Crystal	Space group	Theory	Remark	Formation energy referenced to the C2/m phases of Sc₅SiTe₅ and Y₅SiTe₅ [meV per atom]
monoclinic Y₂Sc₃SiTe₅	C2/m	BEEF-vdW	doubtful: it includes the strain energy of another functional's geometry	19.66